DFT results

wz-ZnO with a cation-site Mg concentration of 50%, (0001)-oriented film at +1% biaxial strain, single Zn24Mg24O48 special quasirandom structure, monodomain; DFT-r2SCAN (remark: the same calculation in r2SCAN+rVV10 missed its lab check); effective d33 of a film clamped by its substrate, along the film normal: 10.72 pm/V
wz-AlN with a cation-site Sc concentration of 33.3%, (0001)-oriented film at 0% biaxial strain, single Al32Sc16N48 special quasirandom structure, monodomain; DFT (LDA) (remark: not checked against measurements); effective d33 of a film clamped by its substrate, along the film normal: 15.35 pm/V
polar orthorhombic (Pca21) ZrO2 with Mg on 3.12% of the cation sites and compensating vacancies on 1.56% of the O sites, (001) film at +2% biaxial strain, one quasi-random Zr31MgO63 cell, single domain, axis 1 the long one and 3 along the polarization as counted from fluorite; DFT (LDA) (remark: not checked against measurements); effective d33 of a film clamped by its substrate, along the film normal: -6.46 pm/V
wz-AlN with a cation-site La concentration of 16.7%, (0001)-oriented film at -2% biaxial strain, single Al40La8N48 special quasirandom structure, monodomain; DFT-PBEsol (remark: the same calculation in r2SCAN+rVV10 missed its lab check); effective d33 of a film clamped by its substrate, along the film normal: 3.25 pm/V
polar orthorhombic (Pca21) ZrO2 with Lu on 6.25% of the cation sites and compensating vacancies on 1.56% of the O sites, (001) film at 0% biaxial strain, one quasi-random Zr30Lu2O63 cell, single domain, axis 1 the long one and 3 along the polarization as counted from fluorite; DFT-r2SCAN (remark: not checked against measurements); effective d33 of a film clamped by its substrate, along the film normal: -3.28 pm/V
wz-AlN with a cation-site Lu concentration of 33.3%, (0001)-oriented film at -3% biaxial strain, single Al32Lu16N48 special quasirandom structure, monodomain; DFT-r2SCAN (remark: the same calculation in r2SCAN+rVV10 missed its lab check); effective d33 of a film clamped by its substrate, along the film normal: 4.28 pm/V
Er-doped polar orthorhombic HfO2 (Pca2₁) with Er on 6.25% of cation sites and charge-compensating vacancies on 1.56% of O sites, (111) film with εxx = εyy = +2% in the film plane, one quasirandom Hf30Er2O63 supercell, monodomain, index 1 for the long axis, index 3 for the polarization direction relative to fluorite; r2SCAN+rVV10 (remark: not checked against measurements); effective d33 of a film clamped by its substrate, along the film normal: -0.06 pm/V
wurtzite AlN co-doped with Mg (16.7% of cation sites) and Ta (8.33% of cation sites), (0001)-oriented film at +2% biaxial strain, single Al36Mg8Ta4N48 special quasirandom structure, monodomain; DFT-r2SCAN (remark: the same calculation in r2SCAN+rVV10 missed its lab check); effective d33 of a film clamped by its substrate, along the film normal: 10.06 pm/V
wz-Al0.75Sc0.25N with a cation-site La concentration of 8.33%, (0001)-oriented film at -1% biaxial strain, single Al32Sc12La4N48 special quasirandom structure, monodomain; DFT (LDA) (remark: the same calculation in r2SCAN+rVV10 missed its lab check); effective d33 of a film clamped by its substrate, along the film normal: 9.89 pm/V
Ca-doped polar orthorhombic Hf0.5Zr0.5O2 (Pca2₁) with Ca on 3.12% of cation sites and charge-compensating vacancies on 1.56% of O sites, (111) film with εxx = εyy = -3% in the film plane, one quasirandom Zr16Hf15CaO63 supercell, monodomain, index 1 for the long axis, index 3 for the polarization direction relative to fluorite; DFT-PBEsol (remark: not checked against measurements); effective d33 of a film clamped by its substrate, along the film normal: -5.61 pm/V
wz-AlN with a cation-site In concentration of 8.33%, (0001)-oriented film at -1% biaxial strain, single Al44In4N48 special quasirandom structure, monodomain; DFT (LDA) (remark: the same calculation in r2SCAN+rVV10 missed its lab check); effective d33 of a film clamped by its substrate, along the film normal: 3.52 pm/V
wurtzite AlN with hafnium substituted on 6.25% of cation sites and a compensating cation-vacancy concentration of 2.08% of cation sites, (0001)-oriented film at 0% biaxial strain, single Al44Hf3N48 special quasirandom structure, monodomain; DFT-PBEsol (remark: the same calculation in r2SCAN+rVV10 missed its lab check); effective d33 of a film clamped by its substrate, along the film normal: 6.05 pm/V